Simulation summary

5-layer stack of GaS in AbbA CaaC AbbA CaaC AbbA stacking, stacking listed bottom to top, anions in uppercase | HSE06-D3(BJ) on r²SCAN+rVV10 geometries (remark: not checked against measurements) | potential step (top vacuum minus bottom vacuum): 0.0 mV | P_2D (out of plane, positive upward): 0.000 pC/m
amorphous indium gallium zinc oxide with an atomic ratio of In:Ga:Zn = 1:1:4, In atom (with a share of the trapped electrons; neighbours O at 2.04, 2.17, 2.28 and 2.33 Å; nearest metal In at 2.77 Å; 4.16 Å from the defect) at interstitial H (charge -1; as a hydroxyl; nearest metals Ga at 2.5 Å, Zn at 2.7 Å, In at 2.8 Å, Ga at 3.4 Å and Zn at 3.6 Å) | HSE06 ΔSCF on r²SCAN geometries (remark: not checked against measurements; a learned potential made the glass; metals trap two of the electrons, and in HSE06 such forms are almost never as stable as charge +1; includes a lasting rearrangement of the glass; without the cell's charged background, about 0.2 eV higher per unit of positive charge) | In 3d XPS binding energy shift vs. the mean over In atoms in the defect-free film: -0.73 eV
ScCu2Si2 (space group I4/mmm), (100) top surface, current in that plane and perpendicular to [010], single crystal with fully diffuse surfaces | r²SCAN + a Boltzmann size-effect model (remark: not checked against measurements; its bulk resistivity comes from a calculation that missed its lab check) | 295 K resistivity of a square nanowire, 5 nm × 5 nm cross-section: 48.9 uOhm cm | 295 K resistivity of a square nanowire, 10 nm × 10 nm cross-section: 29.4 uOhm cm | 295 K resistivity of a square nanowire, 20 nm × 20 nm cross-section: 19.6 uOhm cm
gaseous ZrFCl2, name: dichlorofluorozirconium | binary-encounter-Bethe (BEB) theory on Hartree-Fock orbitals with an ωB97M-V threshold (remark: not checked against measurements; Hartree-Fock's electronic state may differ from DFT's) | ionization rate constant Kiz for Maxwellian electrons at Te = 2 eV: 3e-16 m³/s | ionization rate constant Kiz for Maxwellian electrons at Te = 3 eV: 2.2e-15 m³/s | ionization rate constant Kiz for Maxwellian electrons at Te = 5 eV: 1.4e-14 m³/s | ionization rate constant Kiz for Maxwellian electrons at Te = 10 eV: 7.4e-14 m³/s
gas-phase DI process e⁻ + TaCl4(OCH2CF3) → 2e⁻ + TaCl4⁺ + OCH2CF3 | B2GP-PLYP-D3(BJ)//ωB97X-D3(BJ) (remark: not checked against measurements) | Eth (thermochemical, 0 K): 11.25 eV
AlN (space group P63mc), cleavage on the (11-20) plane, wurtzite structure, cut between atomic planes 1.55 Å apart, with Al and N outermost on both sides | DFT-r2SCAN | unrelaxed E_sep (opening δ = 1.05 Å): 3.850 J m-2 | unrelaxed E_sep (opening δ = 1.4 Å): 4.745 J m-2 | unrelaxed E_sep (opening δ = 1.9 Å): 5.443 J m-2 | unrelaxed E_sep (opening δ = 2.6 Å): 5.835 J m-2 | unrelaxed E_sep (opening δ = 3.6 Å): 5.993 J m-2 | energy per unit area to pull the two halves far apart without relaxation: 6.031 J m-2
the gas-phase reaction Sb(SiMe3)3 + H2O → Sb(SiMe3)2(OH) + SiHMe3 | ωB97M(2)//PBE0-D3(BJ) (remark: not checked against measurements; the barrier from the reactants' complex may be much higher) | enthalpy of activation, ΔH‡, at T = 298 K for a single step, with separated reactants as the zero of enthalpy: 235.4 kJ mol⁻¹
a 4-atom Ag cluster on Ti(0001), lowest heaped or upright form | DFT-PBEsol (remark: the program warned about an electronic state; the slab's magnetism may be an artefact) | shortest Ag-Ag bond length in the cluster: 2.73 angstrom | shortest distance to a surface Ti atom: 2.72 angstrom | net Hirshfeld spin moment of the cluster: 0.0 Bohr magnetons | binding energy of the cluster to the surface, relative to the free cluster in the same frozen geometry (positive if bound): 7.88 eV